Calculated properties

HSE06 + SOC run on tetragonal MgTiNi2Sb2 (I-42d, No. 122), p-type carriers finished: Seebeck coefficient α for a doping density of 1e+18/cm³ at 900 K = 97 uV/K, Seebeck coefficient α for a doping density of 1e+19/cm³ at 900 K = 298 uV/K, Seebeck coefficient α for a doping density of 1e+20/cm³ at 900 K = 290 uV/K, Seebeck coefficient α for a doping density of 1e+21/cm³ at 900 K = 141 uV/K
r²SCAN + SOC run on cubic Hf3GeO8 (P-43m, No. 215), p-type carriers (remark: The holes are so heavy that they may hop rather than move in bands, which the calculation assumes) finished: Seebeck coefficient α for a doping density of 1e+18/cm³ at 900 K = 911 uV/K, Seebeck coefficient α for a doping density of 1e+19/cm³ at 900 K = 713 uV/K, Seebeck coefficient α for a doping density of 1e+20/cm³ at 900 K = 514 uV/K, Seebeck coefficient α for a doping density of 1e+21/cm³ at 900 K = 314 uV/K
HSE06 + SOC run on LiPN2 (I-42d), electrons finished: Seebeck coefficient α for a doping density of 1e+18/cm³ at 900 K = -529 uV/K, Seebeck coefficient α for a doping density of 1e+19/cm³ at 900 K = -332 uV/K, Seebeck coefficient α for a doping density of 1e+20/cm³ at 900 K = -151 uV/K
r²SCAN + SOC run on monoclinic BaCaGeO4 (P21/m, No. 11), conduction electrons finished: Seebeck coefficient α for a doping density of 1e+18/cm³ at 900 K = -542 uV/K, Seebeck coefficient α for a doping density of 1e+19/cm³ at 900 K = -345 uV/K, Seebeck coefficient α for a doping density of 1e+20/cm³ at 900 K = -162 uV/K
r²SCAN + SOC run on MgPSe2S (C2/m), holes finished: Seebeck coefficient α for a doping density of 1e+18/cm³ at 900 K = 707 uV/K, Seebeck coefficient α for a doping density of 1e+19/cm³ at 900 K = 509 uV/K, Seebeck coefficient α for a doping density of 1e+20/cm³ at 900 K = 312 uV/K, Seebeck coefficient α for a doping density of 1e+21/cm³ at 900 K = 125 uV/K
r²SCAN + SOC run on PbFCl-type calcium hydride bromide, conduction electrons finished: Seebeck coefficient α for a doping density of 1e+18/cm³ at 900 K = -673 uV/K, Seebeck coefficient α for a doping density of 1e+19/cm³ at 900 K = -476 uV/K, Seebeck coefficient α for a doping density of 1e+20/cm³ at 900 K = -286 uV/K, Seebeck coefficient α for a doping density of 1e+21/cm³ at 900 K = -137 uV/K
r²SCAN + SOC run on Cd2BeO3 (Cmc21), holes (remark: The undoped crystal's own electrons and holes change the coefficient by 10 μV/K or more up to 10¹⁸ per cm³ at 900 K, and the second set's often at heavier doping and lower temperature too. Those values hang on the gap, and on giving electrons and holes the same relaxation time. r2SCAN usually makes a gap too narrow. HSE06 gives these bands a gap of 2.15 eV) finished: Seebeck coefficient α for a doping density of 1e+18/cm³ at 900 K = 747 uV/K, Seebeck coefficient α for a doping density of 1e+19/cm³ at 900 K = 604 uV/K, Seebeck coefficient α for a doping density of 1e+20/cm³ at 900 K = 407 uV/K, Seebeck coefficient α for a doping density of 1e+21/cm³ at 900 K = 211 uV/K
HSE06 + SOC run on Pt2TeSe3 (C2/m), holes finished: Seebeck coefficient α for a doping density of 1e+18/cm³ at 900 K = -106 uV/K, Seebeck coefficient α for a doping density of 1e+19/cm³ at 900 K = -61 uV/K, Seebeck coefficient α for a doping density of 1e+20/cm³ at 900 K = 184 uV/K, Seebeck coefficient α for a doping density of 1e+21/cm³ at 900 K = 76 uV/K
HSE06 + SOC run on ZrNbO4F (P2221), electrons finished: Seebeck coefficient α for a doping density of 1e+18/cm³ at 900 K = -796 uV/K, Seebeck coefficient α for a doping density of 1e+19/cm³ at 900 K = -597 uV/K, Seebeck coefficient α for a doping density of 1e+20/cm³ at 900 K = -400 uV/K, Seebeck coefficient α for a doping density of 1e+21/cm³ at 900 K = -208 uV/K
r²SCAN + SOC run on triclinic Ag5AsSe4 (P1, No. 1), conduction electrons (remark: The undoped crystal's own electrons and holes change the coefficient by 10 μV/K or more up to 10¹⁸ per cm³ at 900 K, and the second set's often at heavier doping and lower temperature too. Those values hang on the gap, and on giving electrons and holes the same relaxation time. r2SCAN usually makes a gap too narrow. HSE06 gives these bands a gap of 1.52 eV) finished: Seebeck coefficient α for a doping density of 1e+18/cm³ at 900 K = -622 uV/K, Seebeck coefficient α for a doping density of 1e+19/cm³ at 900 K = -452 uV/K, Seebeck coefficient α for a doping density of 1e+20/cm³ at 900 K = -265 uV/K, Seebeck coefficient α for a doping density of 1e+21/cm³ at 900 K = -114 uV/K
HSE06 + SOC run on CsSb(PO4)2 (P-3), holes finished: Seebeck coefficient α for a doping density of 1e+18/cm³ at 900 K = 844 uV/K, Seebeck coefficient α for a doping density of 1e+19/cm³ at 900 K = 645 uV/K, Seebeck coefficient α for a doping density of 1e+20/cm³ at 900 K = 447 uV/K, Seebeck coefficient α for a doping density of 1e+21/cm³ at 900 K = 248 uV/K
r²SCAN + SOC run on tetragonal ordered Hf0.5Ti0.5O2 (I41/a, No. 88), conduction electrons finished: Seebeck coefficient α for a doping density of 1e+18/cm³ at 900 K = -849 uV/K, Seebeck coefficient α for a doping density of 1e+19/cm³ at 900 K = -650 uV/K, Seebeck coefficient α for a doping density of 1e+20/cm³ at 900 K = -452 uV/K, Seebeck coefficient α for a doping density of 1e+21/cm³ at 900 K = -254 uV/K
HSE06 + SOC run on normal spinel lithium tetrachlorozincate, conduction electrons finished: Seebeck coefficient α for a doping density of 1e+18/cm³ at 900 K = -551 uV/K, Seebeck coefficient α for a doping density of 1e+19/cm³ at 900 K = -356 uV/K, Seebeck coefficient α for a doping density of 1e+20/cm³ at 900 K = -181 uV/K
r²SCAN + SOC run on perovskite lanthanum tungsten nitride, p-type carriers (remark: The undoped crystal's own electrons and holes change the coefficient by 10 μV/K or more up to 10¹⁸ per cm³ at 900 K, and the second set's often at heavier doping and lower temperature too. Those values hang on the gap, and on giving electrons and holes the same relaxation time. r2SCAN usually makes a gap too narrow. HSE06 gives these bands a gap of 1.91 eV) finished: Seebeck coefficient α for a doping density of 1e+18/cm³ at 900 K = 752 uV/K, Seebeck coefficient α for a doping density of 1e+19/cm³ at 900 K = 589 uV/K, Seebeck coefficient α for a doping density of 1e+20/cm³ at 900 K = 392 uV/K, Seebeck coefficient α for a doping density of 1e+21/cm³ at 900 K = 202 uV/K
HSE06 + SOC run on Rb3Co(CN)6 (P21/c), holes (remark: The holes are so heavy that they may hop rather than move in bands, which the calculation assumes) finished: Seebeck coefficient α for a doping density of 1e+18/cm³ at 900 K = 845 uV/K, Seebeck coefficient α for a doping density of 1e+19/cm³ at 900 K = 647 uV/K, Seebeck coefficient α for a doping density of 1e+20/cm³ at 900 K = 448 uV/K, Seebeck coefficient α for a doping density of 1e+21/cm³ at 900 K = 251 uV/K
HSE06 + SOC run on Cu3SbS4 (Pmn21), electrons finished: Seebeck coefficient α for a doping density of 1e+18/cm³ at 900 K = -201 uV/K, Seebeck coefficient α for a doping density of 1e+19/cm³ at 900 K = -282 uV/K, Seebeck coefficient α for a doping density of 1e+20/cm³ at 900 K = -188 uV/K, Seebeck coefficient α for a doping density of 1e+21/cm³ at 900 K = -106 uV/K
HSE06 + SOC run on monoclinic BaCu2F8 (C2, No. 5), conduction electrons (remark: The electrons are so heavy that they may hop rather than move in bands, which the calculation assumes) finished: Seebeck coefficient α for a doping density of 1e+18/cm³ at 900 K = -853 uV/K, Seebeck coefficient α for a doping density of 1e+19/cm³ at 900 K = -655 uV/K, Seebeck coefficient α for a doping density of 1e+20/cm³ at 900 K = -456 uV/K, Seebeck coefficient α for a doping density of 1e+21/cm³ at 900 K = -255 uV/K
r²SCAN + SOC run on rhombohedral ordered GeTe0.5Se0.5 (R-3m, No. 166), p-type carriers (remark: The undoped crystal's own electrons and holes change the coefficient by 10 μV/K or more up to 10¹⁸ per cm³ at 600 K and up to 10¹⁹ at 900 K, and the second set's often at heavier doping and lower temperature too. Those values hang on the gap, and on giving electrons and holes the same relaxation time. r2SCAN usually makes a gap too narrow. HSE06 gives these bands a gap of 0.44 eV) finished: Seebeck coefficient α for a doping density of 1e+18/cm³ at 900 K = 58 uV/K, Seebeck coefficient α for a doping density of 1e+19/cm³ at 900 K = 141 uV/K, Seebeck coefficient α for a doping density of 1e+20/cm³ at 900 K = 198 uV/K
r²SCAN + SOC run on orthorhombic potassium yttrium pyrophosphate (Cmcm, No. 63), p-type carriers finished: Seebeck coefficient α for a doping density of 1e+18/cm³ at 900 K = 832 uV/K, Seebeck coefficient α for a doping density of 1e+19/cm³ at 900 K = 634 uV/K, Seebeck coefficient α for a doping density of 1e+20/cm³ at 900 K = 436 uV/K, Seebeck coefficient α for a doping density of 1e+21/cm³ at 900 K = 239 uV/K
r²SCAN + SOC run on orthorhombic perovskite barium hafnium sulfide, conduction electrons finished: Seebeck coefficient α for a doping density of 1e+18/cm³ at 900 K = -668 uV/K, Seebeck coefficient α for a doping density of 1e+19/cm³ at 900 K = -470 uV/K, Seebeck coefficient α for a doping density of 1e+20/cm³ at 900 K = -280 uV/K, Seebeck coefficient α for a doping density of 1e+21/cm³ at 900 K = -108 uV/K
HSE06 + SOC run on monoclinic BiTeSe3 (P21/m, No. 11), conduction electrons finished: Seebeck coefficient α for a doping density of 1e+18/cm³ at 900 K = -3 uV/K, Seebeck coefficient α for a doping density of 1e+19/cm³ at 900 K = -3 uV/K, Seebeck coefficient α for a doping density of 1e+20/cm³ at 900 K = -3 uV/K, Seebeck coefficient α for a doping density of 1e+21/cm³ at 900 K = -4 uV/K
HSE06 + SOC run on trigonal YAgS2 (P3m1, No. 156), conduction electrons finished: Seebeck coefficient α for a doping density of 1e+18/cm³ at 900 K = -776 uV/K, Seebeck coefficient α for a doping density of 1e+19/cm³ at 900 K = -577 uV/K, Seebeck coefficient α for a doping density of 1e+20/cm³ at 900 K = -380 uV/K, Seebeck coefficient α for a doping density of 1e+21/cm³ at 900 K = -192 uV/K
r²SCAN + SOC run on CeSiO4 (I41/amd), holes finished: Seebeck coefficient α for a doping density of 1e+18/cm³ at 900 K = 856 uV/K, Seebeck coefficient α for a doping density of 1e+19/cm³ at 900 K = 659 uV/K, Seebeck coefficient α for a doping density of 1e+20/cm³ at 900 K = 461 uV/K, Seebeck coefficient α for a doping density of 1e+21/cm³ at 900 K = 263 uV/K
HSE06 + SOC run on NaZn(CO3)(OH) (Pc), electrons finished: Seebeck coefficient α for a doping density of 1e+18/cm³ at 900 K = -555 uV/K, Seebeck coefficient α for a doping density of 1e+19/cm³ at 900 K = -358 uV/K, Seebeck coefficient α for a doping density of 1e+20/cm³ at 900 K = -173 uV/K